* *Rh(CH2CHCH2) + *O → *Rh(CH2CHCH) + *OH on Rh(100): RPBE//rev-vdW-DF2 (remark: this method puts whole depositions too far uphill) surface reaction energy ΔE, each adsorbate in its own cell -0.24 eV
* interstitial F atom beneath the TaSi2(10-12) surface with Si termination, weakest-bound of 10 F_ads per cell (9.8 nm⁻²) taken to its lowest-energy F_sub site ≤ 2.15 Å deep, the rest remaining F_ads: r2SCAN+rVV10 on rescaled rev-vdW-DF2 geometries (remark: the same calculation in rev-vdW-DF2 missed its lab check on pure metals; the layer reconstructs the surface, and other reconstructions may be lower; metastable, as a structure with a displaced host atom lies over 1 eV lower; reference state: metastable, as a structure with a displaced host atom lies lower) energy relative to adsorbed F 3.26 eV
* the reaction Cu(C2H4)* → Cu* + C2H4* on Al/Cu-terminated η2-CuAl(001) (axes b < c < a): harmonic transition-state theory on optB88-vdW//rev-vdW-DF2 (remark: the same calculation in rev-vdW-DF2 missed its lab check on barriers) log10(k_f/s⁻¹) at 200 °C 7.5, log10(k_f/s⁻¹) at 300 °C 8.3, log10(k_f/s⁻¹) at 400 °C 8.9, log10 k_b (s⁻¹ per site, unit coverages) at 300 °C 5.8
* AlN with dual cation substitution by Ca (16.7%) and Ti (16.7%) in the layered-hexagonal (h-BN-type) phase, layers held planar, wz (0001) in-plane lattice, ε_∥ = +2%, 1 SQS, Al32Ca8Ti8N48: DFT-LDA (remark: not checked against measurements) energy above the wurtzite film 164.5 meV per formula unit
* first transition state in the aqueous cleavage of the Ge-O bond of Ge(GeH3)(OH)2-OGeH3 (a cluster model of germanium's native oxide) by OH⁻, 3 further explicit waters, etchant at 1 mol/L, associative path; at this point: Ge-O forms: B3LYP-D4/C-PCM Ge–O(leaving group) distance 1.824 Å, imaginary frequency magnitude 90 cm⁻¹, d(Ge–O) of the forming bond 2.557 Å, angle between the forming bond and the leaving-group bond 169 deg
* a-InGaO (In:Ga = 3:1), O atom (bonded to 4 In; 2.88 Å from the defect) at interstitial H (charge -1; as a hydroxyl; nearest metals In at 2.6 Å, In at 2.6 Å, In at 2.7 Å, In at 2.7 Å and In at 3.1 Å): r²SCAN (remark: not checked against measurements; a learned potential made the glass; metals trap two of the electrons, and in HSE06 such forms are almost never as stable as charge +1; includes a lasting rearrangement of the glass; without the cell's charged background, about 0.2 eV higher per unit of positive charge; with the core hole its sign may differ) initial-state O 1s core-level binding energy shift relative to the O average in the defect-free film -0.36 eV, initial-state O 1s core-level binding energy shift relative to the same atom in the defect-free structure 0.06 eV
* interface between Si4O5N2 and Si(001), Si dangling bond (backed by three Si, a model of the Pb1 centre) with Al in place of the Si near the interface, at a depth of 1.1 Å in the Si from interface 2: TASK (remark: one site in one model; shallow levels aren't counted) ground-state charge state in the p-type limit (E_F at the Si VBM) 2 e, stable charge state at the Si CBM 0.00 e
* reaction Al(dmap)(CH3)* → Al(CH3)* + dmap* on Al/Cu-terminated θ-CuAl2(101), dmap: 1-dimethylamino-2-propoxide: r2SCAN+rVV10//rev-vdW-DF2 (remark: the same calculation in rev-vdW-DF2 missed its lab check) activation barrier relative to the adsorbed reactant 1.51 eV
* α-cristobalite SiO2(101) with 4.9 Q3 silanols (single Si-OH) per nm², reaction Cr(CO)6 → Cr(CO)5* + CO (neutral ligand's displacement), 1.63 nm² simulation cell: r2SCAN+rVV10 Bader charge of reacting O (TS) -1.45 e, Bader charge of reacting Cr (TS) 1.28 e, Bader charge of reacting C (TS) 1.18 e
* bare Mo(110), band of the C-C stretch of CH bonded to two C and Co (the lower in wavenumber of 2 such; one mode per cell) at the reacting site after the step CoCp(CO)2 → Co(C5H5)(CO)* + CO*, 1.1 nm² cell: r2SCAN+rVV10 (remark: such values missed their lab check in r2SCAN+rVV10; the product may have lower forms) wave number (harmonic) 1125 cm⁻¹, harmonic wavenumber after deuteration (H → D) 1066 cm⁻¹
* hexagonal La2O3, Co dopant on a La site, charge 0, spin 2, about Cs symmetry, nucleus: La with 7 O at 2.33 to 2.76 Å, 3.34 Å from the atom with the most spin, mean of 2 alike: HSE site spin magnetisation (Voronoi-cell integration) -0.001 electrons, p-orbital spin population in the atom's PAW sphere 0.001 electrons, d-orbital spin population in the atom's PAW sphere -0.002 electrons
* 3-atom bismuth cluster supported on hydroxylated α-Al2O3(0001) bearing 15.3 bridging OH per square nanometre, best structure from the search, no reaction with the substrate: r2SCAN+rVV10 (remark: this method missed its lab check; the flat form isn't level) energy gain per atom on clustering of isolated adatoms (positive if clustering is favorable) 1.49 eV, ΔE for detaching one adatom to infinite separation on the surface 2.20 eV, binding energy per atom relative to free atoms (positive = bound) 1.78 eV
* amorphous mixed oxide of indium, gallium and zinc in the atomic proportions 4:1:1, O atom (bonded to 2 In and 1 Ga; 3.84 Å from the defect) at an O vacancy with one H 3.6 Å away (charge -1; as H on metal; the missing O was bonded to 2 In, 1 Ga and 1 Zn; the metals nearest to the vacant site are Zn at 1.8 Å, In at 1.8 Å, Zn at 2.5 Å, In at 2.7 Å and In at 3.5 Å): r²SCAN (remark: not checked against measurements; a learned potential made the glass; it may ionize in a larger cell; metals trap two of the electrons, and in HSE06 such forms are almost never as stable as charge +1; without the cell's charged background, about 0.2 eV higher per unit of positive charge; with the core hole its sign may differ) initial-state O 1s core-level binding energy shift relative to the O average in the defect-free film 0.10 eV, initial-state O 1s core-level binding energy shift relative to the same atom in the defect-free structure 0.14 eV
* Ga replacing Al near the interface between an Al2O3 overlayer and Al0.25Ga0.75N(0001), interface 2, Al0.25Ga0.75N (000-1) (N face)/amorphous Al2O3, d = 3.1 Å into the Al2O3, site bonded to 4 O atoms: r²SCAN (remark: one site in one model; shallow levels aren't counted) charge state with the lowest formation energy at every Fermi level in the Al0.25Ga0.75N gap 0.00 e
* bixbyite In2O3 (Ia-3), N dopant on an O site, charge state -1, free-carrier scattering neglected, defect concentration 1 × 10²⁰ cm⁻³, T = 300 K, RTA: HSE06 (partly with r2SCAN force constants) + T-matrix and Boltzmann transport (remark: the same calculation in r2SCAN missed its lab check on dopants that give free carriers; the defect's scattering is probably a little low) phonon frequency f_50 at 50% of the accumulated κ_ph 1.6 THz, MFP below which phonons contribute 50% of the lattice thermal conductivity 130 nm
* isolated Al adatom on monolayer WSe2 under 3% biaxial tensile strain: r2SCAN+rVV10 (remark: this method missed its lab check on barriers; may depend on the cell and k-mesh) minimum activation energy for surface diffusion by hopping 0.332 eV
* transition state for gas-phase oxidative addition of PH3 to RhCl(CO)2 to give RhH(PH2)Cl(CO)2, along the singlet reaction coordinate: ωB97X-D3(BJ) imaginary frequency magnitude 409 cm⁻¹, Hirshfeld charge of the first reactant fragment 0.05 e
* HfO2 (Pca21), C on O's site next to Mg on Hf's site, charge +4, at a 4-fold site of O, C1 symmetry, local vibrational mode: the 4th highest of 4: r²SCAN mode kinetic energy fraction on the defect C 0.78, kinetic energy distribution (KED) fraction for the more strongly contributing of 2 O atoms located 1.30 Å from the defect C 0.09, mode kinetic energy fraction on O at 1.30 Å from the defect C atom (lower value of 2 such neighbors) 0.06, mode kinetic energy fraction on O at 1.27 Å from the defect's C 0.05
* Sc:ZrO2 in the antipolar Pbca phase, 12.5 cation% Sc, with compensating V_O on 3.12% of O sites, +2% biaxial strain relative to the polar phase's (111) plane, lowest-energy orientation for this phase, one Zr28Sc4O62 SQS cell: DFT-LDA (remark: not checked against measurements) calculated energy gap (counting any defect levels) 3.62 eV
* SiH3CH3 adsorbed on Cl-precovered (9.1 nm⁻²) Si-terminated NbSi2(10-12), periodic surface cell of 1.53 square nanometres: rev-vdW-DF2 (remark: this method missed its lab check on clean surfaces; the surface itself rearranges; an adsorbed state may be short-lived; the layer has a lower arrangement that the search missed; the search may have missed a lower arrangement of the layer; may include a further rebuilding of the surface; it binds differently on the clean surface) adsorption energy difference from the bare surface (positive if weaker) 0.49 eV
* interstitial Zr in amorphous ZrB2, relaxed from the largest voids, site-averaged: r²SCAN (remark: a learned potential made the glass) Bader charge of Zr at rest 1.20 e, atomic volume of Zr at its relaxed site from Bader analysis 14.3 Å3, Zr magmom, relaxed site 0 Bohr magnetons, first-neighbour distance of the Zr atom at its local energy minimum 2.30 Å
* Zr-doped rocksalt Zn0.67Mg0.33O with Zr on 4.17% of cation sites and charge-compensating cation vacancies on 4.17%, zero external stress, random alloy modelled by one Zn28Mg16Zr2O48 SQS: r2SCAN+rVV10 average Bader charge of Zn 1.32 e, average Bader charge of Mg 1.75 e, average Bader charge of Zr 2.62 e, average Bader charge of O -1.46 e
* (Sr, Ta) co-doped monoclinic Hf0.5Zr0.5O2 (P21/c) with 6.25% Sr and 12.5% Ta on the cation sites, zero external stress, random alloy modelled by one Hf13Zr13Ta4Sr2O64 SQS: r²SCAN (remark: not checked against measurements) mean high-frequency relative permittivity 4.74
* a-C:H with 36 at.% H (modeled as C96H54), reaction C=C + HBr → C(Br)-CH of one molecule with one C=C bond, at one 1.34 Å bond picked as typical, with the attacked C bonded to 1 H and 2 C, and the double bond's other C to 3 C at angles of 114° and 123° to the bond: PBE0-D3(BJ) on r2SCAN+rVV10 geometries (remark: the same calculation in r2SCAN+rVV10 missed its lab check on reaction energies; the glass is a bond-switching model) reaction energy relative to the gas-phase molecule and the pristine glass (negative = exothermic) 1.18 eV
* gaseous Ru(NH2)(CO)2, name: amidodicarbonylruthenium: ωB97M-V//ωB97X-D3(BJ) (remark: not checked against measurements; a ground state's spin is unsure) adiabatic ionisation potential (AIP) 7.83 eV
* an O vacancy near the interface of Al2O3/SiO2 on Si(001), 1.4 Å into the amorphous SiO2 from interface 4, the lower (001) face of Si against SiO2, at a site bonded to 2 Si, Fermi level at the VBM of Si, against O2 molecules: r²SCAN (remark: one site in one model; not checked against measurements) E^f (q = +1) 6.75 eV, E^f (q = 0) 5.98 eV, E^f (q = -1) 7.13 eV
* tetragonal Hf0.5Zr0.5O2:Al,Mo (P42/nmc, 12.5% Al and 6.25% Mo relative to all cations), zero external stress, random alloy modelled by one Hf13Zr13Al4Mo2O64 SQS: GGA-PBEsol (remark: not checked against measurements; the tetragonal cell is distorted, and is tetragonal only on average) calculated energy gap (counting any defect levels) 2.24 eV
* Cu (Fm-3m), random distribution of Hf on the Cu sublattice, N_defects/N_sites = 12.0/100, static ions, directional average: r2SCAN + Kubo-Greenwood on PBEsol geometries residual (zero-temperature) resistivity 106 μΩ·cm, concentration-normalised residual resistivity of the defects 8.8 μΩ cm per % of sites
* otherwise H-terminated Si(110), band of the Si-H stretch of SiH bonded to three Si (2 modes per cell) at the reacting site after the step SiH2Cl2(g) → SiH2Cl* + Cl* (at two bonded surface atoms (bare Si and bare Ge)), slab model with a cell area of 1.3 nm²: r2SCAN+rVV10 (remark: the product may have lower forms) bond length averaged over the stretching bonds 1.489 Å, Cartesian IFC between the bonded atoms in the bond direction 16.3 eV/Å²
* N on O's site with added H near the interface of amorphous Al2O3 on amorphous InGaZnO4, 2.7 Å into the amorphous Al2O3 from interface 1: TASK (remark: one site in one model; the glass itself may hold the carrier; the passivant doesn't stay bonded at the defect; includes a wider rearrangement of the stack; an unsure charge correction; its depth differs with its charge; the same calculation in HSE06 missed its lab check) (+5/0) charge transition level above the a-InGaZnO4 VBM 0.86 eV
* amorphous Ga-Zn oxide (Ga:Zn = 1:2), Zn atom (bonded to 4 O; 3.54 Å from the defect) at interstitial H (charge +1; as a hydroxyl; nearest metals Ga at 2.4 Å, Zn at 2.5 Å, Zn at 2.6 Å, Zn at 2.8 Å and Ga at 2.9 Å): LAK on r2SCAN geometries (remark: such values missed their lab check; a learned potential made the glass; includes a lasting rearrangement of the glass; the sign means little, as η is near 1) ⁶⁷Zn NQCC (C_Q) -15.8 MHz
* reaction Ni(acac)2* → Ni(CH3C(O)CHC(CH2)O)(acac)* + H* on Ni/Si-terminated NiSi(111) precovered with 2.6 N(CH3)2 per nm², 1.54 nm² cell, acac: acetylacetonate: RPBE//rev-vdW-DF2 (remark: a lower path, on which other bonds change too, may exist; only an estimate, as no saddle converged; it binds differently on the clean surface) coverage-induced shift of the transition-state energy from its clean-surface value, both relative to the gas phase 3.25 eV